rVV10 run on trigonal ZrSn2S6 (space group P-31m), two-dimensional structure, 2 monolayers (remark: doubtful: the cells may differ in a second way, such as a distortion that only some of them made, so their differences needn't come from the stated change) finished: VBM depth below vacuum = 6.74 eV